Simulation summary

| Formula | Space group | System | Functional | Remark | Result |
|---|---|---|---|---|---|
| ordered Hf$_{0.5}$Zr$_{0.5}$O$_{2}$ | Pc, No. 7 | Y-C pair (YZr–CO), polar orthorhombic phase, Hf and Zr in alternate (001) planes, charge +1, on the O site with 2 Zr at 2.04 to 2.16 Å and 1 Hf at 2.13 Å, atom: Y with 7 O at 2.20 to 2.84 Å and 1 C at 2.60 Å, part of the defect | r²SCAN ΔSCF | such values missed their lab check, which had only other elements | ΔE$_{B}$(Y 3d) relative to Y_Hf (q = -1) 0.80 eV; initial-state term of ΔE$_{B}$(Y 3d) (reference: Y on the Hf site, defect charge -1) 0.98 eV; final-state contribution to the Y 3d core-level shift relative to Y on the Hf site in charge state -1 -0.18 eV |
| α-quartz GeO$_{2}$ | - | Y-F pair (YGe–FO), charge 0, atom: Y with 3 O at 2.07 to 2.08 Å and 1 F at 2.21 Å, part of the defect | PBEsol ΔSCF on r²SCAN geometries | such values missed their lab check, which had only other elements | ΔE$_{B}$(Y 3d) relative to Y_Ge (q = -1) 1.28 eV |